Calculated properties

Q: What does PBEsol give for BaCa3Ge8 [R32] (-4.5% uniaxial strain along [0001]) (remark: without LO-TO splitting)?
A: The ω_max(Γ) is 255 cm^-1.

Task: estimate the PET-OMat-S (machine-learned potential) result for La4NiPt3Zn2 [Cm].
Answer: ΔH_f -0.81 eV atom⁻¹

Task: estimate the mBEEF result for Ta2WCo [Fm-3m].
Answer: ΔH_f -0.13 eV atom⁻¹

Q: What does PBEsol give for diindium pentatelluride [I4/m]?
A: The effective mass of electrons is 0.30 mₑ.